DFT-PBEsol gives La2AgGa3 (P3m1) (at 1.5 GPa) a density of states within about 0.2 eV of the Fermi level of 0.311 states/eV per atom.
DFT-HSE06 predicts that B2 AlRh (Pm-3m) (-1% strain applied along the [110] axis) has a density of states within about 0.2 eV of the Fermi level of 0.172 states/eV per atom, a mean Fermi velocity of 7.988 10⁵ m/s, an energy relative to the unstrained cell of 1.204 meV/atom and a uniaxial stress, positive in tension of -3.079 GPa.